First-principles data

PBE gives Li2TaAsO6 (R3, #146) a D_calc of 5.634 g/cc, a ⟨d_NN⟩ of 1.926 angstrom, an a of 5.106 angstrom, a c of 14.32 angstrom and a ⟨d⟩ from the As site to its 6 NNs of 1.881 angstrom.
PBEsol predicts that Pt4FeAl3 (P3m1, #156) has a D_calc of 13.27 g/cc, a ⟨d_NN⟩ of 2.561 angstrom, an a of 2.847 angstrom, a c of 16.35 angstrom and a ⟨d⟩ from the Fe site to its 12 NNs of 2.723 angstrom.
PBE gives TiSnAs2S2 (Imm2, #44) a D_calc of 5.173 g/cc, a ⟨d_NN⟩ of 2.533 angstrom, an a of 3.422 angstrom, a lattice parameter b of 5.230 angstrom and a mean first-shell distance at the S site of 3.003 angstrom.
PBE+D3(BJ) predicts that CuO4I (I-42m, #121) has a D_calc of 4.976 g/cc.